| Compound | Space group | Case | Theory | Remark | Electron work function [eV] |
|---|---|---|---|---|---|
| NbW | Amm2 | (010) surface, thickness t = 9.6 Å | GGA-PBEsol | - | 4.13 |
| Y5RhAu4 | P4/mmm | (101) surface, thickness t = 10.3 Å | vdW-DF | - | 2.90 |
| Hf6ZnSn2 | - | thin film exposing the (10-10) face, approximately 13 Å thick, indexed in the ordered unit cell, with Pb on the outermost Sn sites | GGA-PBEsol | - | 4.08 |
| Fe4Co3 | R-3m | (10-11) surface, thickness t = 10.1 Å | r²SCAN+rVV10 | - | 4.20 |
| TiV2Mo | F-43m | (110) surface, thickness t = 6.5 Å | HSE06 | - | 4.80 |
| MgZr6Bi2 | P-62m | (10-10) surface, 20.2 Å film | r²SCAN+SOC | - | 3.46 |
| Hf2TiN | Immm | (100) surface, thickness t = 11.3 Å | GGA-PBEsol | - | 2.99 |
| PtPdZn4 | C2/m | (100) surface, thickness t = 12.2 Å | r²SCAN | doubtful | 3.93 |